DFT results

When LiCuAsP3 (P21) is calculated with HSE06, the computed electronic band gap is 1.52 eV.
When W₂Ir₃B₅ (#38) is calculated with r2SCAN+rVV10, the V/N is 10.8 A^3/atom.
When NbW₃C₃N (#25) is calculated with r²SCAN, the net magnetization is 0.00 μB/atom.
When V₂Au₃N (#164) is calculated with r²SCAN, the max. atomic moment is 0.87 μB, the saturation magnetic polarisation J_s is 0.00 T, the unsigned degree of spin polarisation at E_F is 0.00 % and the E(lowest non-FM order) − E(FM) is -21 meV per magnetic atom.
When Rb2In6As4Se (Fmm2) is calculated with r2SCAN+rVV10, the volumetric mass density is 5.24 g/cm3, the energy relative to competing phases is 56 meV per atom and the cohesive energy E_c is 2.97 eV atom⁻¹.
We ran r²SCAN on Ta₂Nb₂V₇Ge (#166) and found that its V/N is 15.0 A^3/atom.
We ran r2SCAN+U on the (010) surface plane of beta′-lithium nickel phosphate and found that its VBM depth below vacuum is 7.82 eV.
We ran r²SCAN on Al₂SeO₆ (#58) (temperature: 300) and found that its lattice thermal conductivity along the c axis at room temperature (BTE, r2SCAN) is 28.29 W/(m·K).
When CaGdTiMoO6 (P21) is calculated with r2SCAN+U, the lowest optical phonon frequency ω_opt(Γ) is 95 cm-1.
We ran PBEsol on Sr₆NiIn₂ (#189) (wavelength: 633, thickness: 10) and found that its colour coordinate b* is 1, its chroma in the L*a*b* color space is 1, its flat-surface absorptance averaged over the solar spectrum is 39 %, its visible light transmission (VLT) at 10 nm film thickness is 40 %, its spectral width of the hyperbolic region is 0.00 eV and its polarization contrast in reflectance at 633 nm is 4 points.
We ran PBEsol on La₂Zn₅Si₃ (#99) and found that its shear modulus G is 54 GPa and its Young's modulus is 136 GPa.
We ran r²SCAN on ScHfB₄ (#191) and found that its V/N is 10.0 A^3/atom.
When Ni₃In₂Ga (#187) is calculated with a learned potential, on a structure that the potential relaxed and DFT didn't, the MLIP-relaxed volume (no DFT relaxation) is 15.94 A^3/atom, the MLIP formation energy (MLIP-relaxed structure, no DFT relaxation) is -0.294 eV atom⁻¹ and the ML-potential decomposition energy (negative if stable, structure relaxed by the potential and not by DFT) is 40 meV per atom.
When Bi₄Te₃S₃ (#160) is calculated with perturbation theory (r2SCAN), the ε_∞ used in AMSET is 16.7.
When Ba(IO₃)₂ (barium iodate) (#15) is calculated with r²SCAN, the incompressibility is 26 GPa.
We ran r2SCAN+rVV10 on PtSnS₄ (#13) and found that its shear modulus G is 21 GPa and its Young's modulus is 54 GPa.